Calculated properties

According to RPBE//rev-vdW-DF2, the reaction Ru(PhEt)(chd)(g) + 11 O2(g) → Ru(s) + C6H6(g) + 8 CO2(g) + 6 H2O(g) (PhEt: ethylbenzene, chd: 1,3-cyclohexadiene) (remark: this method missed its lab check, putting depositions too far uphill) has an electronic reaction energy of -45.66 eV, a reaction free energy with each gas at 1 bar (200 °C) of -47.38 eV, a reaction free energy with each gas at 1 bar (300 °C) of -47.78 eV and a reaction free energy with each gas at 1 bar (400 °C) of -48.19 eV.
According to r2SCAN+rVV10//rev-vdW-DF2, the reaction MoO2(acac)2(g) + 2 N2H4(g) → Mo(s) + 4 HCN(g) + 6 CO(g) + 9 H2(g) (acac: acetylacetonate) (remark: this method missed its lab check, putting depositions too far uphill) has an electronic reaction energy of 16.89 eV, a reaction free energy with each gas at 1 bar (200 °C) of 3.49 eV, a reaction free energy with each gas at 1 bar (300 °C) of 1.24 eV and a reaction free energy with each gas at 1 bar (400 °C) of -1.03 eV.
According to RPBE//rev-vdW-DF2, the reaction Ir(cod)Cp(g) + 35/2 H2(g) → Ir(s) + 13 CH4(g) (cod: 1,5-cyclooctadiene) (remark: this method missed its lab check, putting depositions too far uphill) has an electronic reaction energy of -16.18 eV, a reaction free energy with each gas at 1 bar (200 °C) of -11.52 eV, a reaction free energy with each gas at 1 bar (300 °C) of -11.07 eV and a reaction free energy with each gas at 1 bar (400 °C) of -10.56 eV.
At the rev-vdW-DF2 level, the reaction Rh(C2H4)2Cp(g) + 9 HCOOH(g) → Rh(s) + 18 CO(g) + 31/2 H2(g) (remark: this method missed its lab check, putting depositions too far uphill) shows an electronic reaction energy of 21.42 eV, a reaction free energy with each gas at 1 bar (200 °C) of 2.09 eV, a reaction free energy with each gas at 1 bar (300 °C) of -1.12 eV and a reaction free energy with each gas at 1 bar (400 °C) of -4.36 eV.